DFT-r2SCAN predicts that the (11-1) face of Pd₅Si [C2/m] has a surface formation energy of 1.52 J/m².
DFT-r2SCAN predicts that the (310) surface of Pr2InGe2 [P4/mbm] has a surface formation energy of 0.89 J/m².
DFT-r2SCAN predicts that the (110) surface of SrCu3Ru4O12 [Im-3] has a surface formation energy of 1.48 J/m².
DFT-r2SCAN predicts that the (100) face of Be₈Sn₇GeAs₁₂P₄ [P1] (remark: may be polar) has a surface formation energy of 0.96 J/m².
r²SCAN+rVV10 predicts that the (102) face of InAs₂Te [P4/mmm] (remark: perhaps lowered by a distortion) has a surface formation energy of 0.20 J/m².
DFT-r2SCAN gives the (11-20) face of Ba₄IrO₆ [R-3c] a surface formation energy of 0.70 J/m².
r²SCAN+U+rVV10 predicts that the (12-1) face of Ca₂TaMoO₆ [P2₁/m] has a surface formation energy of 1.66 J/m².
DFT-r2SCAN predicts that the (110) face of Ba₂HfS₄ [I4/mmm] has a surface formation energy of 0.52 J/m².
r²SCAN+rVV10 gives the (100) face of AgCuInGaTe₄ [I-4] a surface formation energy of 0.71 J/m².
DFT-r2SCAN predicts that the (331) face of LaGdAl₄ [F-43m] has a surface formation energy of 1.23 J/m².
DFT-r2SCAN predicts that the (001) face of Mg₂GaSbN₄ [Pmn2₁] (remark: may be polar) has a surface formation energy of 1.51 J/m².
DFT-r2SCAN gives the (010) face of YCu₆In₆ [Immm] a surface formation energy of 1.01 J/m².
DFT-r2SCAN predicts that the (041) face of Hf₂ZrAs [Cmcm] has a surface formation energy of 1.98 J/m².
DFT-r2SCAN predicts that the (01-12) surface of Sn16SeS31 [R3m] has a surface formation energy of 0.43 J/m².
DFT-r2SCAN gives the (110) surface of Ca2Pd2Sb [C2/c] a surface formation energy of 0.94 J/m².
DFT-r2SCAN gives the (111) face of CoPd₃Si₈ [Pm-3m] (without spin polarization) a surface formation energy of 0.97 J/m².
DFT-r2SCAN predicts that the (11-1) face of TmMoO₄ [C2/c] has a surface formation energy of 1.18 J/m².
DFT-r2SCAN gives the (100) face of ScSe₂ [C2/m] a surface formation energy of 0.46 J/m².
DFT-r2SCAN predicts that the (100) face of V₅SiC₂ [I4/mcm] has a surface formation energy of 3.00 J/m².
r²SCAN+rVV10 predicts that the (101) face of In₂AlN₃ [Imm2] (remark: may be polar) has a surface formation energy of 2.49 J/m².
DFT-r2SCAN predicts that the (041) face of ScFeB₄ [Pbam] (without spin polarization) has a surface formation energy of 2.55 J/m².
DFT-r2SCAN gives the (11-20) surface of Rb2PtC2 [P-3m1] a surface formation energy of 0.37 J/m².
DFT-r2SCAN predicts that the (01-12) surface of Ba2Nb15O32 [R-3] (remark: perhaps lowered by a distortion) has a surface formation energy of 1.13 J/m².
r²SCAN+rVV10 gives the (101) surface of MgHgS2 [I-42d] a surface formation energy of 0.67 J/m².
DFT-r2SCAN predicts that the (0001) surface of Zr3Ti2Ge3 [P63/mcm] has a surface formation energy of 1.94 J/m².
DFT-r2SCAN predicts that the (0001) face of Sc₈CN₃ [R-3m] has a surface formation energy of 1.44 J/m².
DFT-r2SCAN gives the (311) surface of CaGdAl4 [F-43m] a surface formation energy of 1.14 J/m².
DFT-r2SCAN predicts that the (11-21) face of Hf₂Ni₃Si [P6₃/mmc] (without spin polarization) has a surface formation energy of 2.34 J/m².
DFT (LDA) predicts that the (20-1) surface of Th5Pd2 [C2/c] has a surface formation energy of 1.30 J/m².
DFT-r2SCAN predicts that the (11-1) face of AgGaSeS [Cc] has a surface formation energy of 0.40 J/m².
r²SCAN+rVV10 predicts that the (101) face of PSe [P2₁/c] has a surface formation energy of 0.15 J/m².
DFT-r2SCAN predicts that the (110) face of Sr₂₃MgSn₄O₃₂ [Cmmm] has a surface formation energy of 0.59 J/m².